Sr₆Co₃RuO₁₂ (R32)
functional: r²SCAN+U
mean atomic volume: 12.8 Å3/atom

B27 YCu
functional: r2SCAN
mean atomic volume: 21.5 Å3/atom